## GeTeO4 (space group P21/m)
r2SCAN+D4 results
net moment: 0.00 μB per atom

## Ti6InGa (space group Pm-3)
DFT (PBEsol) results
net moment: 0.00 μB per atom

## Ag₂Hg₇Nb₂Pb₅S₄ (space group Pm, #6)
r2SCAN meta-GGA results
net moment: 0.00 μB per atom

## monoclinic Lu₂O₃ (space group C2/m, #12)
r2SCAN meta-GGA results
net moment: 0.00 μB per atom

## BF₇Pb₂ (space group P1̄, #2)
r2SCAN+rVV10 results
net moment: 0.00 μB per atom

## Ac₂BiO₂ (space group I4/mmm, #139)
r2SCAN meta-GGA results
net moment: 0.00 μB per atom

## CoAuO2 (space group P63/mmc)
r2SCAN+U results
net moment: 0.00 μB per atom

## La₂Pb₅Sn₃ (space group P4/mmm, #123)
r2SCAN meta-GGA results
net moment: 0.00 μB per atom

## MoO₆Si₂ (space group C2/c, #15)
r2SCAN+U results
net moment: 0.22 μB per atom

## Ta4Fe3 (space group P6/mmm)
r2SCAN meta-GGA results
net moment: 0.69 μB per atom

## ZnCN2 (space group P42/mmc)
r2SCAN meta-GGA results
net moment: 0.00 μB per atom

## Al₂FO₅Sb (space group Pnma, #62)
r2SCAN meta-GGA results
net moment: 0.00 μB per atom

## GeHfO₄ (space group I4₁/a, #88)
SCAN results
net moment: 0.00 μB per atom

## AsSiV (space group P4/nmm, #129)
r2SCAN meta-GGA results
net moment: 0.00 μB per atom

## Ag₂Mg₂O₃ (space group R3̄m, #166)
r2SCAN meta-GGA results
net moment: 0.00 μB per atom

## O₂₃V₉ (space group Pmmn, #59)
r2SCAN+U results
remark: the magnetic order is undecided
net moment: 0.03 μB per atom

## B₆Mg₄O₁₃ (space group I4̄3m, #217)
r2SCAN meta-GGA results
net moment: 0.00 μB per atom

## BaCaSe₈Si₄Sr₈ (space group R3̄m, #166)
r2SCAN meta-GGA results
net moment: 0.00 μB per atom

## MgTiN2 (space group Pnma)
r2SCAN meta-GGA results
net moment: 0.00 μB per atom

## Fe5Sb4 (space group I4/m)
r2SCAN meta-GGA results
net moment: 1.35 μB per atom

## GaAs (space group P42/mnm)
r2SCAN meta-GGA results
net moment: 0.00 μB per atom

## Ca₁₅O₃₂Si₇TlY (space group Pm, #6)
PBE0 results
net moment: 0.00 μB per atom

## CaHgO₂ (space group R3̄m, #166)
HSEsol results
net moment: 0.00 μB per atom

## WMoOsB (space group Cmc21)
r2SCAN meta-GGA results
net moment: 0.00 μB per atom

## As₄Cs₂In₂K₂Mg (space group Pccm, #49)
r2SCAN meta-GGA results
net moment: 0.00 μB per atom

## Ni₂₃Y₆ (space group R3m, #160)
r2SCAN meta-GGA results
remark: the magnetic order is undecided
net moment: 0.23 μB per atom

## B₂PtRh (space group C2/m, #12)
r2SCAN meta-GGA results
net moment: 0.00 μB per atom

## OPYZn (space group R3̄m, #166)
r2SCAN meta-GGA results
net moment: 0.00 μB per atom

## SbTeY (space group P4/nmm, #129)
r2SCAN meta-GGA results
net moment: 0.00 μB per atom

## CaF₅LaOPb (space group P3m1, #156)
PBE0 results
net moment: 0.00 μB per atom

## AcAlCaHfO₆ (space group Pc, #7)
r2SCAN meta-GGA results
net moment: 0.00 μB per atom

## GePt₅Ti (space group P4/mmm, #123)
r2SCAN meta-GGA results
net moment: 0.00 μB per atom